| formula | space group | case | theory | remark | result |
|---|---|---|---|---|---|
| HfTiSn2S8 | C2/m | N_S defect (next to 1 Hf and 2 Sn), 12.5% N | LAK | - | calculated widest band gap in the vicinity of the Fermi level 1.031 eV; calculated E_LUMO − E_HOMO 0.000 eV |
| InGaAl2Se6 | R3 | - | DFT-PBEsol | doubtful: it includes the strain energy of another functional's geometry | excess enthalpy over a mechanical mixture of R32 GaAlSe3 and R32 InAlSe3 2.338 meV/atom |
| alpha-quartz BeF2 | P3121 | (0001) surface, 8.8 Å film | HSE06@PBE | - | E_vac − E_CBM 2.10 eV |
| GaAl4Sb5 | Imm2 | (100)-oriented surface, 8.7 Å film | PBE+D3 | - | E_vac − E_CBM 4.03 eV |